Simulation summary

HSE06 gives a two-dimensional (2D) nanosheet of zinc scandium selenide (ZnSc$_{2}$Se$_{4}$) a calculated energy gap of 1.78 eV.
PBEsol gives TaNbV3Mn (space group R3m) (+1% biaxial strain in the (0001) plane) a calculated energy gap of 0.00 eV.